Calculated properties

[r2SCAN+rVV10] dried amorphous SiO2, with strained, exposed Si and 1.4 free OH per nm², surface Si atom (bonded to 4 O, and to N of the adsorbate; 1.5 Å below the adsorbate-free surface's top heavy atom) beside intact adsorbed aniline, coverage 0.69 per nm² (remark: one small patch, and a learned potential made the glass; the surface is metastable, as it has a lower form): shortest Si–O bond = 1.68 Å, d_max(Si–O) = 1.74 Å, bond length between surface Si and adsorbate N = 1.92 Å